## an As dangling bond (backed by two Ga and one Al) with added NH2 near the interface of Al2O3 on As-terminated GaAs(001), 1.0 Å into the GaAs from interface 2, the lower As-terminated (001) face of GaAs against Al2O3
DFT-HSE06 results
remark: one site in one model; the site was built around H, so may be tight; a lower structure may be missing; the passivant also bonds to other atoms; includes a wider rearrangement of the stack; not checked against measurements
dissociation energy into the defect plus a free NH₂ radical (positive if bound), charge +1 conserved: 0.14 eV

## Si-O bond breaking by H₃PO₄(aq) plus H₃O⁺(aq) in SiO₂ modeled as a SiF₃-OSi(OH)₃ cluster, reactants plus 3 explicit H2O, preformed etchant complex conc. 1 M, associative mechanism
ωB97M-V/C-PCM//B3LYP-D4 results
remark: this method missed its lab check; in ωB97M-V/SMD it lies below a neighboring minimum, so is no barrier from that side; a structure keeps a stray imaginary mode; the vibrations don't confirm a saddle
Gibbs free energy of TS3 (H transfer) relative to the separated reactants at 25 °C: 56.4 kJ mol⁻¹

## wurtzite AlN [P63mc], Mg on Al's site next to O on N's site, charge +1, spin 1/2, about Cs symmetry, nucleus: N with 4 Al at 1.88 to 1.90 Å, 2.92 Å from the atom with the most spin
r²SCAN on HSE06 geometries results
¹⁴N quadrupole coupling constant e²qQ/h: 0.36 MHz
spin density integrated over the atom's Voronoi cell: 0.058 electrons

## coherently strained Al₀.₂₅Ga₀.₇₅N on GaN(0001), Al atom (bonded to 3 N at 1.85 Å; 2.1 Å from the defect's centre; 1.4 Å into the Al0.25Ga0.75N from the interface at the Ga face (0001) of GaN) at an N vacancy (charge +1; 3.5 Å into the Al0.25Ga0.75N from the interface at the Ga face (0001) of GaN) in a stack
PBEsol ΔSCF on HSE06 geometries results
remark: atoms' shifts narrowly missed their lab check; one small model of the interface; the alloy is an ordered stand-in; the frozen core made Al's shifts 12% off in test molecules
Al 2p core-level shift (CLS) referenced to the same atom in the defect-free cell: 0.76 eV
initial-state term of ΔEB(Al 2p) relative to the same atom in the defect-free model: 1.09 eV
ΔEB^final(Al 2p), screening term only, vs. the same atom without the defect: -0.33 eV

## Mg on the Ni site at the Σ3 (111)[11̄0] symmetric tilt grain boundary of CsCl-type NiAl, 3.52 at/nm² of solute
r²SCAN + Landauer transport results
remark: this method missed its lab check on pure metals' clean boundaries; the solute changed the boundary's structure; may not be converged
RA_doped − RA_clean: 0.198 fΩ m²
AR: 0.897 fΩ m²
electron reflection coefficient R (mean): 49.2 %
Landauer conductance per unit area: 0.5488 ×10¹⁵ S/m²

## aqueous conversion of [Ca(C2H7O7P2)(H2O)5]⁺ (capped trigonal prismatic, singlet, ligand bound by 2 phosphoryl O, protonated at alcohol O and phosphoryl O ×3) to [Ca(C2H7O7P2)(H2O)6]⁺ (square antiprismatic, singlet, ligand bound by 2 phosphoryl O, protonated at alcohol O and phosphoryl O ×3), balanced by liquid water; ligand, in any protonation state: 1-hydroxyethane-1,1-diphosphonate
ωB97M-V/SMD//B3LYP-D4 with 12 explicit outer waters and a learned potential's vibrations results
remark: not checked against measurements; unsure by about 10 kJ/mol
ΔG°(25 °C): 31.0 kJ mol⁻¹

## LaAlO₃ glass, one Ne atom, guest stationary in the most stable position of one cell, its centre 2.4 Å from the nearest atom of the empty glass, nearest guest–host pair Ne–O at 2.60 Å
r²SCAN+rVV10 results
remark: a learned potential made the glass
Bader charge on Ne: -0.05 e
maximum atomic displacement of the glass: 0.26 Å
glass strain energy: 0.10 eV

## Nb in place of one Ni atom in the top plane of the ferromagnetic Ni(111) surface
RPBE on rescaled rev-vdW-DF2 geometries results
remark: the same calculation in rev-vdW-DF2 missed its lab check on pure metals
Nb-on-Ni substitutional formation energy E_form with chemical potentials from the elemental solids (Ni ferromagnetic): -0.49 eV
E_segr from a like site at 4.0 Å depth to this site (negative if exothermic): 0.18 eV

## hydroxylated rutile SnO2(110), with 4.7 terminal OH and 4.7 bridging OH per nm², reaction O-SnI3* + H2O → O-SnI2(OH)* + HI (co-reactant's ligand exchange; following O-H* + SnI4 → O-SnI3* + HI; the grafted Sn is bonded to one O and one OH of the surface), calculated in a cell of 1.29 square nanometers
r²SCAN+rVV10 results
remark: sensitive to the slab's thickness
ε_HOMO of the starting slab relative to the vacuum level: -6.83 eV
lowest unoccupied orbital energy of the unreacted slab on the vacuum scale: -5.77 eV
position of the slab's highest filled level on the vacuum scale following the reaction and release of any volatile product: -6.84 eV
vacuum-referenced LUMO level of the slab after the step and desorption of any gaseous product: -5.68 eV

## previously adsorbate-free (110) face of rutile-structure GeO₂ in which 2 bromine atoms take the place of each of 3.7 oxygen atoms per nm², reaction O(surface) + 2 HBr(g) → 2 Br(surface) + H2O(g), simulation cell with a 1.07 nm² cross-section parallel to the surface
HSE06//r²SCAN+rVV10 results
remark: not checked against measurements; a rebuilt layer, which a real surface needn't reach; sensitive to the slab's thickness; this coverage is unstable against its neighbours, or a lower structure was missed
avg. reaction energy, zero to current coverage: -0.40 eV
incremental reaction energy, averaged from 2.8 per nm² up to this coverage: 0.43 eV

## bare Si₀.₅Ge₀.₅(100) in the p(2×2) buckled-dimer reconstruction, surface Si atom (bonded to 3 Ge, and to N of the adsorbate; 0.4 Å below the adsorbate-free surface's top heavy atom) beside reacted Sn(NMe2)4 (split into C6H18N3Sn (on Ge and Si) and C2H6N (on Si)), coverage = 0.82/nm2
PBEsol ΔSCF on r²SCAN+rVV10 geometries results
remark: its lab check passed, but had no case like this; one random arrangement of the alloy; other products may be lower
Si 2p3/2 core ionization energy (relative to the vacuum level of the surface with no adsorbate, calibrated using one experimental peak): 104.73 eV
Si 2p3/2 relative binding energy (substrate line set to zero): 0.44 eV

## pristine GaAs(110), etch step *GaBr + Br2(g) → *GaBr-Br + Br (on 1 As), where Br is shared with Ga (Br2 splitting its Br-Br bond; once the site has reacted with 1 Br2), computational cell spanning 1.35 nm² in the surface plane
rev-vdW-DF2//r²SCAN+rVV10 results
remark: not checked against measurements; a barrierless path may exist; a higher saddle may lie on the way; a lower path may exist; the molecule first splits at other atoms; the saddle covers only a later part of the step; the saddle covers only part of the step
reverse activation energy: 0.25 eV

## Si(100)-2×1 surface saturated with H–Si–Si–NH₂ dimers, all oriented the same way within a row, surface Si atom (bonded to N and Si, and to F and N of the adsorbate; 0.4 Å below the adsorbate-free surface's top heavy atom) beside reacted NF3 (split into N (on Si) and 3 × F (on Si)), coverage = 0.85/nm2
PBEsol ΔSCF on r²SCAN+rVV10 geometries results
remark: other products may be lower
Si 2p3/2 core ionization energy (relative to the vacuum level of the surface with no adsorbate, calibrated using one experimental peak): 105.67 eV
Si 2p3/2 relative binding energy (substrate line set to zero): 2.28 eV

## [TiCl₂(OH)₂(H₂O)₂]− in water, distorted octahedral, S = 1/2
B3LYP-D4/C-PCM with no outer waters results
highest normal-mode frequency (harmonic): 3826 cm⁻¹

## HBr + AlCl₂(PH₂)(H₂O) reaction yielding PH₃ + AlBrCl₂(H₂O) in water, 1 M undissociated species in pure water, implicit solvent only
PBE0-D3(BJ)/SMD//B3LYP-D4 results
remark: checked against only a few measurements
Gibbs free energy change for the reaction at 25 °C: -106.8 kJ mol⁻¹

## beta-silicon nitride, pair made of O at the N position and a H interstitial defect (O(N)–Hᵢ), at the N site with 3 Si neighbors (average distance 1.74 Å), spin moment 1 μB in the -1 charge state and 0 μB in the -2 charge state, with the -1 charge state in a metastable structure
HISS results
remark: one charge is never the lowest (negative U); it has rearranged away from the named sites; the pair isn't bound at some charges
generalised configuration coordinate offset ΔQ between the -1 and -2 charge states: 5.32 amu^½ Å
maximum atomic displacement between charge states -1 and -2: 0.96 Å